monoclinic N$_3$TaTiW [Pm], 4.5 GPa; rev-vdW-DF2; mean atomic volume: 10.0 Å^3/atom